## model native oxide of Mo: a-MoO3, 4.1 OH nm⁻², reaction O-H* + Ru(cymene)(chd) → O-Ru(cymene)(chd·H)* (Ru(cymene)(chd) = (1,3-cyclohexadiene)(p-cymene)ruthenium), lateral cell area: 1.46 nm²
optB88-vdW//r²SCAN+rVV10 results
remark: not checked against measurements; one patch of a glass that a learned potential made
reaction energy before product desorption, relative to the separated reactants, with the surface annealed: -1.50 eV

## OH-terminated wz-CoO(0001), 5.7 bridge-bonded OH per nm², a model for cobalt's native oxide, reaction Mo(C6H6)2 → Mo(C6H6)* + C6H6, lateral cell area: 1.40 nm²
optB88-vdW//r²SCAN+rVV10 results
remark: not checked against measurements; a structure isn't fully relaxed; this method nearly closes the oxide's gap
ΔE_rxn (separated reactants → adsorbed products): -1.11 eV
reaction energy to the fully separated products, referenced to the separated reactants: -1.05 eV

## Si0.5Ge0.5(100), with OH on each dimer's Si and H on its Ge, on alternate sides of the row, reaction Ge-H* + MoO2Cl2 → Ge-MoO2Cl* + HCl, 1.22 nm² cell
optB88-vdW//r²SCAN+rVV10 results
remark: not checked against measurements; one random arrangement of the alloy
energy of the separated products relative to the separated reactants, with surface annealing: -0.07 eV

## clean Ru(0001), reaction C8H18O3P* + H2O → OctPO3H2 + OH* at a full inhibitor layer of octylphosphonic acid (bound by OctPO3H2 → PC8H18O3* + ½ H2; 5.7 per nm²), lateral cell area: 1.57 nm²
RPBE//r²SCAN+rVV10 results
remark: r2SCAN+rVV10 missed its lab check on layers' densities and losses; other bonds change too
reaction energy to the fully separated products, referenced to the separated reactants: -1.99 eV

## bare NiSi(010), in the setting Pnma, whose b is the shortest axis, reaction Hf(NMe2)4 → C8H23HfN4* + H* (by C-H scission; Hf(NMe2)4 = tetrakis(dimethylamido)hafnium) at a full inhibitor layer of aniline (bound by aniline → C6H6N* + H*; 2.7 per nm²), less one molecule per cell,, 1.13 nm² cell
rev-vdW-DF2//r²SCAN+rVV10 results
remark: not checked against measurements; the slab has a lower form
ΔE_rxn (separated reactants → adsorbed products): -0.09 eV

## bare Cu(111), reaction [C6H6N]* + NiCp2 → C5H5* + [C6H6N]Ni(C5H5) (NiCp2 = bis(cyclopentadienyl)nickel) at a full inhibitor layer of aniline (bound by aniline → C6H6N* + ½ H2; 5.4 per nm²), less one molecule per cell,, 1.48 nm² cell
optB88-vdW//r²SCAN+rVV10 results
remark: not checked against measurements
reaction energy to the fully separated products, referenced to the separated reactants: 1.21 eV

## hydroxylated m-HfO2(-111) (2.3 terminal OH/nm², 2.3 bridging OH/nm²), reaction O-H* + HfCl4 → O-HfCl3* + HCl at a full inhibitor layer of butanethiol (bound by BuSH + OH* → C4H9S* + H2O; 3.8 per nm²), less one molecule per cell,, lateral cell area: 1.31 nm²
optB88-vdW//r²SCAN+rVV10 results
remark: not checked against measurements
ΔE_rxn (separated reactants → adsorbed products): -1.23 eV
reaction energy to the fully separated products, referenced to the separated reactants: -0.81 eV

## clean CoSi2(111) terminated by a Si-Co-Si trilayer, reaction C5H14NSi* → CH3* + C4H11NSi* at a full inhibitor layer of (dimethylamino)trimethylsilane (bound by SiMe3(NMe2) → SiC5H14N* + H*; 2.7 per nm²), lateral cell area: 1.10 nm²
r²SCAN+rVV10 results
remark: this method missed its lab check on layers' densities and losses; the products may lie far above their lowest places
reaction energy with products adsorbed: 0.21 eV

## H-passivated Ge(100)-2×1 with each dimer atom bonded to one H, reaction PCl3 → PCl2* + Cl*, lateral cell area: 1.28 nm²
HSE06-D3(BJ)//r²SCAN+rVV10 results
remark: not checked against measurements; other bonds change too
ΔE_rxn (separated reactants → adsorbed products): -0.69 eV

## θ-TaN(0001) with 1 ML NH on the next-layer N sites, reaction N-H* + MoCl5 → N-MoCl4* + HCl, lateral cell area: 0.89 nm²
RPBE//r²SCAN+rVV10 results
remark: not checked against measurements; its electronic state is in doubt
reaction energy to the fully separated products, referenced to the separated reactants: -0.59 eV

## bare Co(0001), reaction MoO2Cl2 → MoO2Cl* + Cl* at a full inhibitor layer of butylphosphonic acid (bound by BuPO3H2 → PC4H10O3* + ½ H2; 5.4 per nm²), 1.47 nm² cell
optB88-vdW//r²SCAN+rVV10 results
remark: not checked against measurements; the inhibitors move aside, over an unknown barrier
ΔE_rxn (separated reactants → adsorbed products): 1.67 eV

## bare (100) face of TiC, reaction Hf(NEtMe)4 → Hf(NEtMe)3* + NEtMe* (Hf(NEtMe)4 = tetrakis(ethylmethylamido)hafnium), lateral cell area: 1.21 nm²
optB88-vdW//r²SCAN+rVV10 results
remark: not checked against measurements
ΔE_rxn (separated reactants → adsorbed products): -2.17 eV